* amorphous Al2O3 film surface with an areal OH density of 7.2/nm², reaction O-H* + WF6 → O-WF5* + HF at a full inhibitor layer of (dimethylamino)trimethylsilane (bound by SiMe3(NMe2) + H* → SiC3H9* + C2H7N; 2.7 per nm²), 1.11 nm² cell: r2SCAN+rVV10 (remark: one patch of a glass that a learned potential made; the slab has a lower form) reacting H-F distance at the transition state 1.08 Å, reacting W-O distance at the transition state 1.91 Å, reacting O-H distance at the transition state 1.35 Å, reacting W-F distance at the transition state 2.10 Å